LAK on r²SCAN geometries gives a Zn atom (bonded to 4 O; 3.15 Å from the defect) (the higher in coupling of 2 such) at interstitial H (charge +1; as a hydroxyl; nearest metals Ga at 2.4 Å, Zn at 2.4 Å, Zn at 2.6 Å, Zn at 2.9 Å and Zn at 3.2 Å) in non-crystalline InGaZnO4 formed by cooling at 270 kelvin per picosecond (remark: such values missed their lab check; a learned potential made the glass) a ⁶⁷Zn NMR quadrupolar coupling parameter C_Q of 18.3 MHz.
r2SCAN predicts that a Zn atom (bonded to 4 O at 1.97 to 2.05 Å) (the higher in coupling of 2 such) in amorphous In-Ga-Zn oxide (In:Ga:Zn = 5:1:6) (defect-free, quenched sample 1) (remark: such values missed their lab check; a learned potential made the glass) has a ⁶⁷Zn NMR quadrupolar coupling parameter C_Q of 12.7 MHz and a quadrupole asymmetry parameter η of 0.88.
r2SCAN gives a Zn atom (bonded to 4 O at 1.91 to 2.02 Å) (the 2nd highest in coupling of 3 such) in Ga-Zn-O in the amorphous phase (Ga:Zn at. ratio 1:5) (pristine structure from quench run 1) (remark: such values missed their lab check; a learned potential made the glass) a ⁶⁷Zn NMR quadrupolar coupling parameter C_Q of 23.7 MHz and a quadrupole asymmetry parameter η of 0.49.
LAK on r²SCAN geometries gives a Zn atom (neighbours O at 1.89, 1.93, 1.95 and 2.08 Å; nearest metal Zn at 3.10 Å; 2.47 Å from the defect) at interstitial H (charge +1; as a hydroxyl; nearest metals Zn at 2.5 Å, Zn at 2.6 Å, Ga at 2.7 Å, In at 2.7 Å and In at 2.9 Å) in a-InGaZnO (In:Ga:Zn = 2:2:1) (remark: such values missed their lab check; a learned potential made the glass) a ⁶⁷Zn NMR quadrupolar coupling parameter C_Q of -22.5 MHz and a quadrupole asymmetry parameter η of 0.85.
LAK on r²SCAN geometries gives a Zn atom (bonded to 4 O; 2.71 Å from the defect) at an O vacancy (charge 0; the missing O was bonded to 3 In and 1 Zn; nearest metals In at 1.7 Å, In at 1.8 Å, In at 2.7 Å, Zn at 2.7 Å and In at 3.6 Å) in a-InGaZnO (In:Ga:Zn = 5:1:3) (remark: such values missed their lab check; a learned potential made the glass) a ⁶⁷Zn NMR quadrupolar coupling parameter C_Q of -29.1 MHz.
HSE06 on r²SCAN geometries gives a Zn atom (bonded to 4 O at 1.93 to 2.05 Å) (the lower in coupling of 2 such) in a-InGaZnO (In:Ga:Zn = 1:3:2) (pristine structure from quench run 2) (remark: such values missed their lab check; a learned potential made the glass) a ⁶⁷Zn NMR quadrupolar coupling parameter C_Q of -21.1 MHz.
HSE06 on r²SCAN geometries gives a Zn atom (bonded to 4 O; 2.37 Å from the defect) at interstitial H (charge +1; as a hydroxyl; nearest metals Zn at 2.4 Å, Zn at 2.4 Å, Zn at 2.5 Å, Zn at 2.7 Å and Zn at 2.8 Å) in amorphous In-Ga-Zn oxide (In:Ga:Zn = 1:1:4) (remark: such values missed their lab check; a learned potential made the glass) a ⁶⁷Zn NMR quadrupolar coupling parameter C_Q of -28.9 MHz.
LAK on r²SCAN geometries predicts that a Zn atom (bonded to 4 O at 1.88 to 1.96 Å) in a-InGaZnO (In:Ga:Zn = 1:4:1) (pristine structure from quench run 1) (remark: such values missed their lab check; a learned potential made the glass) has a ⁶⁷Zn NMR quadrupolar coupling parameter C_Q of -15.1 MHz.